According to r²SCAN+rVV10, a C atom (in C4F5; bonded to F and 2 C, and to Si of the surface) of reacted hexafluorobutadiene (split into C4F5 (on Ni and Si) and F (on Si)) on clean (010) face of orthorhombic NiSi (Pnma, shortest axis b) (surface concentration Γ = 0.89 nm⁻²) (remark: the thin slab distorts; the surface is metastable, as it has a lower form; other products may be lower) has a C–F bond length of 1.40 Å, a minimum C–C bond length of 1.50 Å, a maximum C–C bond length of 1.54 Å, a C–Si bond length to the surface of 1.98 Å and a height h above the top non-H atom of the adsorbate-free slab of 1.6 Å.
According to B2GP-PLYP-D3(BJ)//ωB97X-D3(BJ), the reaction Al(SiH3)Cl(g) + e⁻ → Al(SiH3)⁺(g) + Cl(g) + 2e⁻ (remark: not checked against measurements) has an E_th (thermochemical, 0 K) of 11.07 eV.
At the rev-vdW-DF2//r²SCAN+rVV10 level, OH adsorbed on amorphous HfO2 with 6.7 F per nm² (coverage 0.84 per nm², intact) (remark: not checked against measurements; one small patch, and a learned potential made the glass; the surface is metastable, as it has a lower form; a bond of the surface opens) shows an adsorption energy E_ads (negative = exothermic) of -1.89 eV.
At the transition-state theory on rev-vdW-DF2//r²SCAN+rVV10 level, the reaction HfCp2Me2 → Hf(C5H5)2Me* + Me* (HfCp2Me2 = bis(cyclopentadienyl)dimethylhafnium) on bare Cu(111) (0.88 nm² cell, gas at 10 Pa) (remark: this method missed its lab check on sticking probabilities; a lower path may exist; the product can fall back, so it assumes a further step that takes 1 s; with estimated vibrations) shows a log10 of the net rate per site in s⁻¹ at 150 °C, ignoring competing reactions of -8.8, a log10 of the net rate per site in s⁻¹ at 250 °C, ignoring competing reactions of -9.8, a log10 of the net rate per site in s⁻¹ at 350 °C, ignoring competing reactions of -10.5 and a log10 of the net rate per site in s⁻¹ at 450 °C, ignoring competing reactions of -11.0.
At the r²SCAN+rVV10 level, HfCl4 adsorbed on a full inhibitor layer of butanoic acid (bound by nPrCOOH + NH2* → C4H7O2* + NH3; 4.3 per nm²) on non-crystalline Si3N4 with 4.3 surface NH2 and 4.3 surface NH per square nanometer (cell footprint 1.16 nm²) (remark: one patch of a glass that a learned potential made; the slab has a lower form) shows a closest Cl···H contact, Cl of the molecule to H of the surface of 2.43 Å, a closest Hf···N contact, Hf of the molecule to N of the surface of 2.40 Å, a nearest-neighbour distance from the molecule's Hf to inhibitor O of 2.19 Å, a z-position of the precursor Hf relative to the top heavy atom of the undisturbed layer of -2.8 Å and an adsorbate net charge from Bader analysis of -0.09 e.
At the PBEsol ΔSCF on r²SCAN+rVV10 geometries level, a surface Si atom (bonded to 4 O, and to O of the adsorbate; 1.5 Å below the adsorbate-free surface's top heavy atom) beside intact adsorbed acetic acid on dried amorphous SiO2, with strained, exposed Si and 1.4 free OH per nm² (coverage 0.69 per nm²) (remark: its lab check passed, but had no case like this; one small patch, and a learned potential made the glass; the surface is metastable, as it has a lower form; at best metastable, as a reacted form is lower) shows a Si 2p3/2 binding energy (referenced to the vacuum level of the adsorbate-free surface, calibrated to one measured line) of 109.41 eV and a silicon 2p3/2 core-electron binding energy shift (ΔCEBE) from the same level in the substrate of 0.83 eV.
At the scalar-relativistic r²SCAN level, the Ne–Hg pair (neutral atoms, isolated) (lowest-energy state found, separate α and β spatial orbitals) shows a net number of unpaired spins at a separation of 2 Å of 0.00, a net number of unpaired spins at a separation of 2.2 Å of 0.00, a net number of unpaired spins at a separation of 2.4 Å of 0.00, a net number of unpaired spins at a separation of 2.6 Å of 0.00, a net number of unpaired spins at a separation of 2.8 Å of 0.00 and a net number of unpaired spins at a separation of 3 Å of 0.00.
According to r²SCAN+rVV10//rev-vdW-DF2, TiF on a C54 TiSi2(131) surface terminated by both Si and Ti atoms (indexed with a < b < c) (remark: the same calculation in rev-vdW-DF2 missed its lab check) has a formation energy referenced to solid Ti and gas-phase HF and H2 of -2.51 eV.
According to HSE06 on r²SCAN geometries, a Zn atom (neighbours O at 1.92, 1.95, 2.01 and 2.10 Å; H at 1.74 Å; nearest metal Zn at 2.64 Å; 1.74 Å from the defect) at interstitial H (charge 0; as H on metal; nearest metals Zn at 1.6 Å, Zn at 1.7 Å, Zn at 1.9 Å, Zn at 3.2 Å and Zn at 3.2 Å) in amorphous 2:1:3 indium-gallium-zinc oxide (remark: a learned potential made the glass; the structure isn't a minimum in HSE06; this form is never the stable one in HSE06) has a s-like net spin within the atom's PAW radius of -0.013 electrons, a n_p↑ − n_p↓ within the atomic PAW sphere of -0.010 electrons and a d-orbital spin population in the atom's PAW sphere of 0.067 electrons.
According to rev-vdW-DF2//r²SCAN+rVV10, SiCl4 at the CH3-terminated Si(111) surface, one CH3 per topmost Si (adsorbed as the whole molecule, 0.87 per square nanometre) (remark: not checked against measurements) has an adsorption energy E_ads (negative = exothermic) of -0.29 eV.
According to r²SCAN+rVV10, the reaction Ru(tmm)(CO)3 → C7H5O3Ru* + H* (by C-H scission; Ru(tmm)(CO)3 = tricarbonyl(trimethylenemethane)ruthenium) at a full inhibitor layer of pentanenitrile (bound by BuCN → C5H8N* + ½ H2; 2.5 per nm²), less one molecule per cell, on bare Ru(0001) (1.57 nm² cell) has a reacting C-H distance at the transition state of 1.67 Å, a reacting H-Ru distance at the transition state of 1.62 Å and a reacting C-Ru distance at the transition state of 2.12 Å.
At the DFT-r2SCAN level, intact Al–O bond near the amorphous Al2O3/amorphous In3GaZn2O8 interface (2.8 Å into the amorphous Al2O3 from interface 2, total charge 0, reaction: Al-O + H2O → Al-OH + H-O) (remark: one path at one site in one model; the bonds that change differ from those named; may include a change elsewhere in the stack; only H's modes are counted, with one too many at the saddle; not checked against measurements) shows a zero-point energy correction to the forward activation energy, with hydrogen of -0.096 eV, a zero-point correction to the forward migration or reaction barrier for ²H of -0.068 eV, a zero-point contribution to the barrier of the back reaction with hydrogen of -0.109 eV, a ΔZPE of the reverse barrier with deuterium of -0.077 eV, a ZPE correction to ΔE_rxn with ordinary hydrogen (protium) of 0.013 eV and a change in reaction energy due to zero-point energy, deuterated of 0.009 eV.
At the r²SCAN-D4//ωB97X-D3(BJ) level, the electron-induced dipolar dissociation of gaseous CH2F2 into F⁻ and CH2F⁺ (remark: not checked against measurements) shows an E_th (thermochemical, 0 K) of 10.90 eV.
At the rev-vdW-DF2 level, SiCl3OC(CH3)(CHC(CH3)(O)) adsorbed on Si-terminated MnP-type RhSi(011) (axes b < a < c) (remark: a lower, chelated state may have been missed) shows a nearest-neighbour O_ads–Si_surf distance of 1.70 Å, a nearest-neighbour C_ads–Si_surf distance of 1.96 Å, a largest C-C bond length inside the adsorbate of 1.52 Å, a longest C-O bond length in the adsorbate of 1.46 Å, an intra-adsorbate O–Si bond length of 1.61 Å and a longest Si-Cl bond length in the adsorbate of 2.06 Å.
At the LAK on r²SCAN geometries level, F-43m InP with [Sn_In] = 1.2×10²¹ cm⁻³ (6.25% of In sites) (periodic dopant array, charge state q = 0, cell fixed to the undoped r2SCAN+rVV10 lattice, no SOC) (remark: not checked against measurements; its carriers are neither clearly free nor bound) shows an electron–dopant scattering potential (rms matrix element × cell volume) for states 1.07 Å⁻¹ apart and 0.81 eV from the band edge of 96 eV Å³.
According to optB88-vdW//rev-vdW-DF2, the reaction Al(iPr-amd)* → Al* + iPr-amd* on Co(0001) (iPr-amd: N,N'-diisopropylacetamidinate) (remark: the same calculation in rev-vdW-DF2 missed its lab check; DFT didn't follow the whole path) has an activation barrier relative to the adsorbed reactant of 1.52 eV.
According to transition-state theory on CCSD(T)//PBE0-D3(BJ), the gas-phase reaction SbH2(nPr) → SbH3 + propene (remark: not checked against measurements) has a log10[k∞(200 °C)/s⁻¹] of -12.8, a log10[k∞(300 °C)/s⁻¹] of -8.1 and a log10[k∞(400 °C)/s⁻¹] of -4.8.
At the DFT-HSE06 level, N_O + H near the interface of amorphous Al2O3 on amorphous InGaZn4O7 (at a depth of 6.4 Å in amorphous InGaZn4O7 from interface 1) (remark: one site in one model; includes a wider rearrangement of the stack; not checked against measurements) shows an E_B, positive when bound, relative to interstitial H 6.9 Å deep in amorphous InGaZn4O7, E_F = E_VBM of amorphous InGaZn4O7 of -0.55 eV and a binding energy (positive if bound) relative to interstitial H 6.9 Å into the amorphous InGaZn4O7, Fermi level at the CBM of amorphous InGaZn4O7 of 0.26 eV.
At the DFT-HSE06 level, O vacancy near the amorphous HfO2/amorphous In3GaZn2O8 interface (site in the amorphous HfO2 film, 3.4 Å off interface 1, CN = 3 (Hf)) (remark: one site in one model; shallow levels aren't counted; the defect moves or rebonds away from this site; a lower structure may be missing) shows a stable defect charge from VBM to CBM of amorphous In3GaZn2O8 of 2 e.
At the r²SCAN+rVV10 level, Sn-substitutional C in freestanding ML 1T-SnS2 (remark: such values missed their lab check) shows a (+2/0) thermodynamic transition level above the valence band edge of 0.37 eV, a (+2/0) thermodynamic transition level below the conduction band edge of 1.58 eV and an ε(+2/0) − E_vac of -6.74 eV.
According to transition-state theory on CCSD(T)//PBE0-D3(BJ), the gas-phase reaction SnMe3(NEt2) → SnMe3(NHEt) + C2H4 (remark: not checked against measurements) has a log10[k∞(200 °C)/s⁻¹] of -14.6, a log10[k∞(300 °C)/s⁻¹] of -9.7 and a log10[k∞(400 °C)/s⁻¹] of -6.3.
At the B2GP-PLYP-D3(BJ)//ωB97X-D3(BJ) level, gaseous Ru(O2CH)⁺ (triplet, cation of: (formato)ruthenium) shows a change in electronic energy from triplet to quintet of 0.18 eV.
At the ωB97M-V//ωB97X-D3(BJ) level, the gas-phase dissociation Zr(NEtMe)4⁻ → Zr(NEtMe)3⁻ + NEtMe (remark: not checked against measurements; more diffuse functions might bind the anion more; the ion is at best metastable) shows a D(0 K) of 3.42 eV.
At the r²SCAN ΔSCF level, an O atom (neighbours Ga at 1.84 Å (which has 4 O), Ga at 1.86 Å (4 O), In at 2.17 Å (5 O)) in amorphous In-Ga oxide (In:Ga = 1:1) (defect-free, quenched sample 3) (remark: not checked against measurements; a learned potential made the glass) shows an O 1s core-level binding energy shift relative to the O average in the defect-free film of 0.17 eV.
According to LAK ΔSCF on r²SCAN geometries, a Zn atom (neighbours O at 1.91 and 1.96 Å; H at 1.55 Å; nearest metal Zn at 3.03 Å; 1.55 Å from the defect) at interstitial H (charge -1; as H on metal; nearest metals Zn at 1.6 Å, Ga at 2.4 Å, Ga at 2.6 Å, Zn at 3.3 Å and Zn at 3.4 Å) in a-InGaZnO4 obtained at a quenching rate of 270 K ps⁻¹ (remark: not checked against measurements; a learned potential made the glass; usually not the lowest form at this charge; includes a lasting rearrangement of the glass; without the cell's charged background, about 0.2 eV higher per unit of positive charge) has a Zn 2p core-level binding energy shift relative to the Zn average in the defect-free film of 0.37 eV.
At the scalar-relativistic r²SCAN level, the Mg–Ca pair (neutral atoms, isolated) (lowest-energy state found, separate α and β spatial orbitals) shows an expectation value of the total spin-squared operator S² at r = 0.125 Å of 2.00, an expectation value of the total spin-squared operator S² at r = 0.15 Å of 2.00, an expectation value of the total spin-squared operator S² at r = 0.2 Å of 0.32, an expectation value of the total spin-squared operator S² at r = 0.25 Å of 0.00, an expectation value of the total spin-squared operator S² at r = 0.3 Å of 0.00 and an expectation value of the total spin-squared operator S² at r = 0.35 Å of 0.00.
At the transition-state theory on optB88-vdW//r²SCAN+rVV10 level, the reaction MoCl5 → MoCl4* + Cl* at a full inhibitor layer of 1,2,4-triazole (bound by triazole → C2H3N3*; 2.6 per nm²) on bare (110) face of molybdenum (lateral cell area 1.54 nm², under 10 Pa of gas) (remark: not checked against measurements; an upper limit; with estimated vibrations) shows a log10 of the probability of reaction per gas-surface collision at 400 °C of 0.0.
At the DFT-r2SCAN level, a Zn atom (with a share of the trapped electrons; neighbours O at 2.01, 2.14 and 2.16 Å; nearest metal In at 2.66 Å; 2.72 Å from the defect) at interstitial H (charge -1; as a hydroxyl; nearest metals Zn at 2.5 Å, In at 2.6 Å, Ga at 2.6 Å, Zn at 2.6 Å and Zn at 2.7 Å) in amorphous 2:1:2 indium-gallium-zinc oxide (remark: not checked against measurements; a learned potential made the glass; it may ionize in a larger cell; metals trap two of the electrons, and in HSE06 such forms are almost never as stable as charge +1; without the cell's charged background, about 0.2 eV higher per unit of positive charge; with the core hole its sign may differ) shows an initial-state zinc 1s core-electron binding energy minus its mean value in the film without defects of 0.94 eV and an initial-state Zn 1s core-level binding energy shift relative to the same atom in the defect-free structure of 1.06 eV.
According to ωB97M-V/SMD//B3LYP-D4 with no outer waters, the aqueous conversion of [Mg(C2O4)(H2O)4] (octahedral, singlet, ligand bound by 2 carboxyl O) to [Mg(C2O4)(H2O)3] (trigonal bipyramidal, singlet, ligand bound by 2 carboxyl O) (balanced by liquid water; ligand, in any protonation state: oxalate) (remark: not checked against measurements) has a standard ΔG at 25 °C of 13.1 kJ/mol.
According to PBEsol ΔSCF on r²SCAN+rVV10 geometries, an F atom (bonded to W of the surface) of reacted hexafluorobutadiene (split into 3 × F (on W) and C4F3 (on W)) on adsorbate-free W (110) facet (surface concentration Γ = 0.88 nm⁻²) (remark: not checked against measurements; other products may be lower) has a F 1s XPS chemical shift from F in the 1.31 Å F–C bond of gas-phase C4F6 (work function of the adsorbate-free surface added) of -5.98 eV.
According to PBE0-D3(BJ)//ωB97X-D3(BJ), gas-phase MoF4(OH) fragmenting into MoF3(OH) and atomic fluorine (remark: not checked against measurements) has a bond strength (BDE, 0 K) of 4.22 eV.
According to DFT-r2SCAN, B at the coincidence-lattice interface between Ir(111) and Si-terminated 3C-SiC(111) (most stable interstitial site, one solute atom per 0.77 nm², matched at 4:3 surface cells, rotated by 30°, SiC strained by 1.9% and 1.9%) (remark: not checked against measurements; an idealized interface, with no sites tried inside the SiC) has a ΔE_seg from a bulk Ir interstitial site (negative = attractive) of -1.20 eV.